[HSE06] BaCaMgF6 [P-31c], (10-11) surface, ending in F over F and Ca, from the bulk band edges: electron affinity = 0.42 eV